Q: What does DD-PBE0 on HSE06 geometries give for a W dopant on a Si site in 3C-SiC (3C polytype, charge 0, spin 1, about Td symmetry, nucleus: Si with 4 C at 1.87 to 1.89 Å, 3.12 Å from the atom with the most spin, mean of 12 alike) (remark: the isotropic part lacks core polarization)?
A: The isotropic ²⁹Si hyperfine coupling a is -30.1 MHz and the axial ²⁹Si hyperfine coupling b (A∥ = a + 2b) is -1.54 MHz.

Q: What does HSE06 give for a substitutional Sb atom neighboring a substitutional S atom in c-Si (charge 0, spin 1/2, about C3v symmetry, nucleus: Si with 1 S at 2.31 Å and 3 Si at 2.33 to 2.35 Å, with the most spin, mean of 3 alike) (remark: the cell is far too small for this state; the isotropic part lacks core polarization)?
A: The isotropic ²⁹Si hyperfine coupling a is -27.3 MHz and the axial ²⁹Si hyperfine coupling b (A∥ = a + 2b) is -9.07 MHz.